tetragonal La7In3O2 (space group I4/mmm, #139) by r2SCAN meta-GGA -> B0 60 GPa
cubic Pt3Be (space group Pm-3m, #221) by r2SCAN meta-GGA -> B0 248 GPa
Li2CuSbS4 (space group I-42m) by r2SCAN meta-GGA -> B0 45 GPa
trigonal CaGaAlSi (space group P-3m1, #164) by DFT (PBEsol) -> B0 58 GPa
CoNi5 (space group P4/mmm) by r2SCAN meta-GGA -> B0 223 GPa
trigonal Ni2Zn3Ga (space group P-3m1, #164) by r2SCAN meta-GGA -> B0 144 GPa
Mg4Se3S (space group Pm-3m) by r²SCAN+rVV10 -> B0 71 GPa
trigonal NiCo2Ta3Te6 (space group P31m, #157) by r²SCAN+rVV10 -> B0 47 GPa